| Crystal | Space group | Case | Functional | Remark | Result | measured |
|---|---|---|---|---|---|---|
| barite-type BaSeO4 | - | - | vdW-DF2 | - | theoretical energy band gap 3.68 eV | - |
| (010) Sc4AlN5 surface | Immm | 4.4 Å film | PBEsol | - | electron affinity (EA) 2.86 eV | - |
| (11-20) In2NAs surface | R3m | 5.8 Å film | PBEsol | - | E_vac − E_VBM 4.84 eV | - |
| Al2AsSb | R3m | - | PBEsol0 | - | theoretical max. energy gap near E_F 1.885 eV; theoretical E_LUMO − E_HOMO 1.885 eV | - |
| Ge2Si | P-1 | point defect Sn_Ge (site 3 of 4), 1 in 16 | SevenNet-0 (machine-learned potential) | - | substitution energy 0.37 eV | - |
| orthorhombic MnP | Pnma | (001) surface, 11.7 Å film | PET-OMat-S (machine-learned potential) | - | surface formation energy 1.87 J/m^2 | - |
| VSe | P63/mmc | - | r2SCAN+rVV10 | not the ground state | DOS within ~0.4 eV of E_F 0.409 states/eV per atom; degree of spin polarisation around E_F 26.22 %; maximum spin magnetic moment on a single atom 2.313 μB | - |
| MgSn2ZnO4 | Cmmm | - | r²SCAN | - | theoretical energy band gap 0.00 eV | - |
| (001) Na4IrO4 surface | I4/m | 7.0 Å film | PBEsol | - | electron work function 3.32 eV | - |
| HfTi3Si4 | Pm | Sc substituting for Hf, 1 in 4 | optB88-vdW | - | DOS within ~0.4 eV of E_F 0.417 states/eV per atom | - |
| (10-10) AuCuGe2 surface | P-3m1 | 6.9 Å film | PET-OMAD-S (machine-learned potential) | - | surface formation energy 0.78 J/m^2 | - |
| Sc5N4P | R-3m | point defect C_N (site 1 of 2), 1 in 16 | PBE | - | a-axis length 3.244 angstrom; unit cell dimension c 42.02 angstrom; average distance from the dopant site to its 6 nearest neighbors 2.269 angstrom; relative change in mean atomic volume 0.590 % | - |
| (010) Ta2WMo3 surface | Amm2 | 9.2 Å film | r²SCAN | doubtful | DOS within ~0.2 eV of E_F 0.666 states/eV per atom | - |
| WMo2S3Se3 | Cm | - | PBE+D3(BJ) | - | volume per atom 18.6 Å3/atom | - |
| (11-20) NiCu2Al surface | R-3m | 7.8 Å film | MACE-MPA-0 (machine-learned potential) | - | surface formation energy 1.38 J/m^2 | - |
| (100) Li3SbO4 surface | I4/mmm | 10.4 Å film | HSE06@PBE | - | theoretical energy band gap 3.47 eV | - |
| (10-11) Li6TeO6 surface | R-3 | 15.0 Å film | PBEsol | - | electron affinity (EA) 2.25 eV | - |
| Li4Zn4AsP3 | P-43m | - | PBE | - | formation energy from the elements -0.55 eV atom⁻¹ | - |
| (11-20) GaAlN2 surface | P3m1 | 7.9 Å film | HSE06@PBE | - | E_vac − E_VBM 6.59 eV | - |
| Ga2S2Te | I41md | point defect Zn_Ga, 1 in 12 | SevenNet-l3i5+D3(BJ) (machine-learned potential) | - | substitution energy 0.44 eV | - |
| GeBi2S2Te2 | R3m | - | rev-vdW-DF2 | - | volume per atom 28.4 Å3/atom | - |
| (010) PtPd3Ni2Si3 surface | Amm2 | 21.1 Å film | LDA | - | electron work function 4.82 eV | - |
| SiGe | R-3m | Sn substituting for Ge (next to 4 Ge), 1 in 16 | PW91 | doubtful: it includes the strain energy of another functional's geometry | substitution energy 0.46 eV | - |
| In2SeS | C2/m | isolated sheet, 2 layers | PBE0@PBE | - | theoretical minimum direct energy gap 3.025 eV | - |
| Ir | - | slab cut parallel to the (001) plane, about 10 Å thick, with Pt for the outermost Ir | PBEsol | - | electron work function 5.66 eV | - |
| Heusler Co2FeSi | - | - | PBE | - | a-axis length 5.619 angstrom | a = 5.64 Å (298 K) |
| MoSi2C3 | P3m1 | - | r²SCAN | - | a-axis length 3.102 angstrom; unit cell dimension c 16.02 angstrom | - |
| Mg2SnSiO6 | R3 | neutral Mg-on-Sn antisite, 40-atom cell, from the pure elements | rSCAN | doubtful: it includes the strain energy of another functional's geometry | formation enthalpy 2.25 eV | - |
| (010) Zn2Al3 surface | Immm | 7.1 Å film | PBE+D3 | - | surface formation energy 1.22 J/m^2 | - |
| InGaSSe | R3m | isolated sheet, 3 layers | HSE06@PBE | doubtful | electron affinity (EA) 5.11 eV | - |
| NbReSi | P-62m | point defect Hf_Nb, 16.7% Hf | PBEsol | - | DOS within ~0.4 eV of E_F 0.502 states/eV per atom | - |
| TaP | P-6m2 | - | PBEsol | - | a-axis length 3.283 angstrom; unit cell dimension c 3.314 angstrom; theoretical density 11.38 g/cm³; mean distance to the closest neighbouring atom 2.518 angstrom; minimum atomic pair distance r_min 2.518 angstrom | TaP (NbAs type, I41md): density 10.9 g/cm³ |